Computed values

SCAN+rVV10 predicts that Hg2SnGeAs4 [I-4] has a cell volume per atom of 26.3 Å3/atom.
DFT (PBEsol) predicts that K2Li2ZrTe4 [C222] has a shear sound speed (polycrystalline) of 1.291 km s⁻¹ and a Debye temperature derived from elastic moduli of 133.8 K.